Calculated properties

At the HSE06 on r²SCAN geometries level, an O atom (bonded to 2 In and 2 Zn; 3.92 Å from the defect) at an O vacancy holding one H (charge -1; as H on metal; the missing O was bonded to 1 In, 1 Ga and 2 Zn; nearest metals Zn at 1.6 Å, In at 1.6 Å, Zn at 2.1 Å, Zn at 2.4 Å and Ga at 2.9 Å) in a-InGaZnO (In:Ga:Zn = 1:1:4) (remark: such values missed their lab check; a learned potential made the glass; it may ionize in a larger cell; metals trap two of the electrons, and in HSE06 such forms are almost never as stable as charge +1) shows a C_Q (e²qQ/h) of ¹⁷O of -4.29 MHz. According to LAK on r²SCAN geometries, an O atom (bonded to 2 In and 1 Ga; 3.99 Å from the defect) at interstitial H (charge -1; as H on metal; nearest metals In at 1.8 Å, Zn at 2.7 Å, Zn at 2.7 Å, Ga at 2.9 Å and Ga at 3.3 Å) in underdense amorphous InGaZnO₄ of density 5.24 g/cm³ (remark: such values missed their lab check; a learned potential made the glass; usually not the lowest form at this charge) has a C_Q (e²qQ/h) of ¹⁷O of 3.71 MHz. At the r2SCAN level, an O atom (bonded to 3 In and 1 Zn at 1.92 to 2.24 Å) in a-InGaZnO (In:Ga:Zn = 4:1:1) (defect-free, quenched sample 4) (remark: such values missed their lab check; a learned potential made the glass) shows a C_Q (e²qQ/h) of ¹⁷O of 2.54 MHz and an EFG asymmetry parameter η of 0.34. At the r2SCAN level, an O atom (bonded to 2 In and 2 Ga; 2.98 Å from the defect) at interstitial H (charge +1; as a hydroxyl; nearest metals Ga at 2.5 Å, Zn at 2.6 Å, In at 2.8 Å, In at 2.8 Å and In at 3.0 Å) in a-InGaZnO (In:Ga:Zn = 2:2:1) (remark: such values missed their lab check; a learned potential made the glass) shows a C_Q (e²qQ/h) of ¹⁷O of -3.32 MHz and an EFG asymmetry parameter η of 0.28.